gaseous AlCl(NSi2H6), name: chloro(disilylamido)aluminium; ωB97M-V//ωB97X-D3(BJ) (remark: not checked against measurements); IE_ad (rearranged cation structure) 6.74 eV
alpha-quartz SiO2 (P3221), platinum interstitial, at the chemical-potential limit giving the lowest formation energy, Δμ(Pt) = 0 eV (elemental reference); r2SCAN with HSE06 band edges (remark: a lower state may be missing; an unsure finite-size correction; not checked against measurements); charge-state +3 formation energy (EF at the VB maximum) -0.11 eV; charge-state +2 formation energy (EF at the VB maximum) -0.21 eV; charge-state -4 formation energy (EF at the VB maximum) 33.59 eV
B4 ZnO, aluminum interstitial; DD-RSH-CAM (remark: this charge state isn't settled); dNN(Al–O) at q = +3 1.74 Å
2×1-reconstructed (100) face of germanium with each row consisting of identically oriented OH–Ge–Ge–H dimers, band of the Hf-N stretch of N bonded to two C and Hf (mixed with the skeletal bend at CH2 bonded to C and N; the 3rd highest in wavenumber of 3 such; one mode per cell) at the reacting site after the step O-H* + Hf(NEtMe)4 → O-Hf(NEtMe)3* + HNEtMe, simulation cell of 1.3 nm²; r2SCAN+rVV10 (remark: the product may have lower forms); mean bond length ⟨r⟩ of the stretching bonds 2.082 Å; longitudinal interatomic force constant (Cartesian IFC) of the bond 14.4 eV/Å²; share of the assigned vibration in the band 29 %
(CH3)3CNH2 on Al-terminated Al3Ta(110); rev-vdW-DF2 (remark: this method missed its lab check on binding energies); ΔG_ads (harmonic approximation, 200 °C, 10 Pa) 0.16 eV; ΔG_ads (harmonic approximation, 300 °C, 10 Pa) 0.42 eV; ΔG_ads (harmonic approximation, 400 °C, 10 Pa) 0.68 eV
V_O in a-In-Ga-O (In:Ga = 1:5), averaged across samples; r²SCAN (remark: a learned potential made the glass; not checked against measurements); percolation barrier for migration, referenced to the deepest site, charge +2 1.52 eV
amorphous In-Zn-O with In:Zn = 1:1, O atom (bonded to 3 In and 1 Zn; 3.64 Å from the defect) at an O vacancy holding one H (charge +1; as H on metal; the missing O was bonded to 3 In and 1 Zn; nearest metals In at 2.0 Å, In at 2.3 Å, In at 2.5 Å, Zn at 2.6 Å and Zn at 2.6 Å); r²SCAN (remark: not checked against measurements; a learned potential made the glass; without the cell's charged background, about 0.2 eV higher per unit of positive charge; with the core hole its sign may differ); O 1s BE shift (initial state only) vs. mean O BE of the defect-free film 0.04 eV; initial-state chemical shift of the O 1s XPS binding energy from the same atom's defect-free value 0.08 eV
zinc-blende SiC, carbon-site arsenic, +1 charge state, excluding phonon scattering by free carriers; PBEsol (partly with r2SCAN force constants) + T-matrix and Boltzmann transport (remark: the same calculation in r2SCAN missed its lab check on dopants that give free carriers; the defect's scattering is probably a little low; may not be converged in the phonon mesh); kL (300 K, defect conc. 1e17 cm⁻³) 480 W m⁻¹ K⁻¹; 300 K lattice thermal conductivity at a defect density of 1E18 cm-3 457 W m⁻¹ K⁻¹; phonon contribution to the thermal conductivity at 300 K with 1 × 10¹⁹ defects per cm³ 366 W m⁻¹ K⁻¹; κ_latt(300 K) at a defect concentration of 1×10²⁰ cm⁻³ 204 W m⁻¹ K⁻¹